Calculations on the scandium osmium carbide Sc₃OsC₄ (Immm) (r2SCAN structure, axes a < b < c) with PBEsol + Boltzmann transport with a constant mean free path (remark: not checked against measurements) yield a three-axis average of the transverse orbital MR at a field-mean free path product of 100 T nm of 0.92 %, a three-axis average of the transverse orbital MR at a field-mean free path product of 1000 T nm of 37 %, an orbital LMR at B × MFP = 100 T nm (mean of three axes) of 0.33 % and an orbital LMR at B × MFP = 1000 T nm (mean of three axes) of 6.4 %.
With r²SCAN on r²SCAN+rVV10 geometries, we obtain for a Mo atom (in ClMoO2; bonded to 2 O and Cl, and to N of the surface) of the adsorbed product of the step N-H* + MoO2Cl2 → N-MoO2Cl* + HCl on Si(100)-(2×1) slab with one NH₂ at the same end of every dimer in a row and one H at the opposite end (coverage 0.85 per nm²) (remark: the product may have lower forms; less sure, as electrons probably drifted into a level that the hole pulls down) an atoms-in-molecules (AIM) charge on Mo with the core vacancy present and its charge counted of 2.09 e and an increase in the adsorbate's Bader electron population with the core hole (an overestimate of the charge transfer) of 0.73.
Calculations on the reaction O-H* + Ru(EtCp)2 → O-Ru(EtCp)* + EtCpH (Ru(EtCp)2 = bis(ethylcyclopentadienyl)ruthenium) at a full inhibitor layer of (dimethylamino)trimethylsilane (bound by SiMe3(NMe2) + H* → SiC3H9* + C2H7N; 2.5 per nm²) on OH-terminated amorphous HfO₂ (6.7 OH nm⁻²) (1.19 nm² cell) with r²SCAN+rVV10 (remark: not checked against measurements; one patch of a glass that a learned potential made) yield a reaction energy including product desorption, relative to the separated reactants of 1.55 eV.
With r2SCAN, we obtain for an O atom (bonded to 2 In and 1 Zn at 1.89 to 2.05 Å) in amorphous InGaZnO₄ with a low mass density of 5.53 g cm⁻³ (defect-free, quenched sample 6) (remark: such values missed their lab check; a learned potential made the glass) a C_Q(¹⁷O) of 4.91 MHz and a quadrupolar asymmetry of 0.36.
Calculations on a Co substitutional on Ga (CoGa) in β-Ga₂O₃ (in its lowest form at each charge) with DD-r²SCAN (remark: the supercell may bias an open shell's anisotropy; not checked against measurements) yield a lowest principal value of the force dipole tensor at defect charge q = -1, Fermi level at the top of the valence band (positive when it dilates the crystal) of 3.6 eV, an intermediate principal double-force moment of the defect (elastic dipole, positive = expansive), charge -1, Fermi level at the top of the valence band of 4.9 eV and a P1 in the -1 charge state for EF = Ev (elastic dipole principal values ordered P1 ≥ P2 ≥ P3, positive for dilatation of the crystal) of 6.4 eV.
With rev-vdW-DF2, we obtain for Ru(acac)3* → Ru(acac)2* + acac* on Ru(0001) (acac: acetylacetonate) (remark: this method missed its lab check; an adsorbed state has a lower form, perhaps behind a barrier; DFT didn't follow the whole path) an ETS − EIS, with the adsorbed reactant as initial state of 0.27 eV.
Calculations on Ni3Sn (Pmmn) ((011) top surface, current along [100], single crystal with fully diffuse surfaces, with the a axis shorter than b) with r²SCAN + a Boltzmann size-effect model (remark: not checked against measurements; its bulk resistivity comes from a calculation that missed its lab check) yield a ρ(295 K) of a square wire, w = h = 5 nm of 23.2 uOhm cm, a ρ(295 K) of a square wire, w = h = 10 nm of 15.0 uOhm cm and a ρ(295 K) of a square wire, w = h = 20 nm of 10.8 uOhm cm.
With rev-vdW-DF2//PBE0-D3(BJ), we obtain for the gas-phase reaction SiH3Br → SiH3 + Br (remark: not checked against measurements) a molar reaction enthalpy at 298 K of 372.7 kJ mol⁻¹.